Computed values

Formula  System  Functional  Effective coordination number (ECN) of Ti  Mean Ti bond length [Å]  Effective coordination number (ECN) of N  Mean N bond length [Å]
zinc blende Al0.75Sc0.25N with Mg on 8.33% of the cation sites and Ti on 8.33% of the cation sites  stress-free, one quasi-random Al28Sc12Ti4Mg4N48 cell  r2SCAN+rVV10  3.9  1.923  3.8  1.949